| Compound | System | Functional | Remark | Smallest-magnitude principal value of the ²⁷Al hyperfine tensor [MHz] | Intermediate-magnitude principal value of the ²⁷Al hyperfine tensor [MHz] | Largest-magnitude principal value of the ²⁷Al hyperfine tensor [MHz] |
|---|---|---|---|---|---|---|
| α-Al2O3 | gold dopant on an aluminum site (Au(Al)), charge 0, spin 1, about C3 symmetry, nucleus: Al with 6 O at 1.86 to 2.00 Å, 2.74 Å from the atom with the most spin | HSE06 | the isotropic part lacks core polarization | -3.39 | -4.86 | -4.86 |